First-principles data

- single Mn adatom at a close-packed step of Cu(100): PBEsol energy at the step's foot relative to the terrace -0.536 eV
- single Mo adatom at an W-substituted close-packed step of Mo(110), with every second edge atom replaced by W: r2SCAN+rVV10 (remark: the slab's magnetism may be an artefact; the added element's arrangement is assumed) energy at the step's foot relative to the terrace -0.703 eV
- isolated Ir adatom at the B-type step (triangular microfacet) on Rh(111): PBEsol (remark: the adatom is metastable, as it's lower once it enters or rearranges the surface) energy at the step's foot relative to the terrace -1.331 eV
- single Al adatom at an Si-substituted B-type step of Al(111), with every second edge atom replaced by Si: RPBE (remark: the added element's arrangement is assumed) energy at the step's foot relative to the terrace -0.554 eV